{"formula": "amorphous SiO₂ surface with an OH density of 4.1 nm⁻²", "case": "tricarbonyl(trimethylenemethane)ruthenium adsorbed on a full inhibitor layer of HCOOH (bound by HCOOH + OH* → CHO2* + H2O; 4.1 per nm²), 1.45 nm² slab cell, gas phase at 10 Pa", "xc": "transition-state theory on HSE06-D3(BJ)//r²SCAN+rVV10", "remark": "not checked against measurements; one patch of a glass that a learned potential made; the slab has a lower form; with estimated vibrations", "log10 of the equilibrium fractional coverage by the intact molecule, ignoring reactions (250 °C)": -8.8}
{"formula": "β-Si₃N₄(0001) surface terminated with 6.0 Si-H and 6.0 NH groups per nm²", "case": "RuO4 adsorbed, 1.50 nm² slab cell, gas phase at 10 Pa", "xc": "transition-state theory on rev-vdW-DF2//r²SCAN+rVV10", "remark": "not checked against measurements; an electron probably moves on adsorption", "log10 of the equilibrium fractional coverage by the intact molecule, ignoring reactions (250 °C)": -7.4}
{"formula": "Ru (0001), bare", "case": "H2O adsorbed on a full inhibitor layer of ethanol (bound by EtOH → C2H5O* + ½ H2; 5.7 per nm²), 1.57 nm² slab cell, gas phase at 10 Pa", "xc": "transition-state theory on optB88-vdW//r²SCAN+rVV10", "remark": "r2SCAN+rVV10 missed its lab check on layers' densities and losses; includes a rearrangement of the surface", "log10 of the equilibrium fractional coverage by the intact molecule, ignoring reactions (250 °C)": -8.2}